DFT results

crystal  case  theory  remark  shortest bond from adsorbate N to surface Ir [Å]  longest N-H bond length within the adsorbate [Å]  N-N bond length within the adsorbate [Å]
N2H4 adsorbed on Ir(111) precovered with 3.1 acac per nm²  1.61 nm² cell, acac: acetylacetonate  rev-vdW-DF2  the layer rearranges into a higher form than its reference, and a lower one may exist; the layer has a lower arrangement that the search missed; the search may have missed a lower arrangement of the layer  2.10  1.05  1.47